Relaxed structures from a DFT study of atomic N adsorbed on Sc/Si-terminated ScSi(010) (axes c < a < b)

They can include metastable forms and reference structures, such as a clean host or a free molecule. Learned potentials proposed many of the starting structures, and made any amorphous part.

A slab (NSc32Si32), relaxed in rev-vdW-DF2 with the first 32 atoms held:
65
Lattice="10.8048 0 0 -0.896 10.7675 0 0 0 22.5" pbc="T T F"
Sc 0.619 0.673 6
Sc 6.022 0.673 6
Sc 3.096 3.365 6
Sc 8.499 3.365 6
Sc 0.171 6.057 6
Sc 5.574 6.057 6
Sc 2.648 8.749 6
Sc 8.051 8.749 6
Si 3.321 0.673 6.562
Si 8.723 0.673 6.562
Si 0.395 3.365 6.562
Si 5.798 3.365 6.562
Si 2.873 6.057 6.562
Si 8.275 6.057 6.562
Si -0.053 8.749 6.562
Si 5.35 8.749 6.562
Si 4.559 2.019 8.182
Si 9.961 2.019 8.182
Si 1.634 4.711 8.182
Si 7.036 4.711 8.182
Si 4.111 7.403 8.182
Si 9.514 7.403 8.182
Si 1.186 10.095 8.182
Si 6.588 10.095 8.182
Sc 1.858 2.019 8.744
Sc 7.26 2.019 8.744
Sc 4.335 4.711 8.744
Sc 9.738 4.711 8.744
Sc 1.41 7.403 8.744
Sc 6.812 7.403 8.744
Sc 3.887 10.095 8.744
Sc 9.289 10.095 8.744
Sc 9.97 2.013 10.928
Sc 9.507 7.408 10.928
Sc 1.18 10.101 10.928
Sc 6.595 10.088 10.928
Sc 4.55 2.044 10.977
Sc 1.66 4.703 10.978
Sc 7.011 4.718 10.977
Sc 4.121 7.377 10.977
Si 4.336 4.71 11.412
Si 1.86 2.02 11.489
Si 7.266 2.014 11.521
Si 9.738 4.71 11.492
Si 1.405 7.407 11.522
Si 6.811 7.401 11.489
Si 3.888 10.094 11.493
Si 9.29 10.094 11.47
Si 0.624 0.677 13.13
Si 8.048 8.744 13.13
Si 6.032 0.632 13.158
Si 8.541 3.358 13.156
Si 0.13 6.063 13.158
Si 2.638 8.789 13.159
Si 3.179 3.454 13.314
Si 5.492 5.967 13.314
Sc 3.317 0.739 13.576
Sc 8.744 0.653 13.574
Sc 0.462 3.367 13.576
Sc 8.207 6.055 13.577
Sc 5.353 8.683 13.575
Sc -0.073 8.768 13.575
Sc 5.824 3.34 13.683
Sc 2.847 6.081 13.682
N 4.336 4.71 14.246
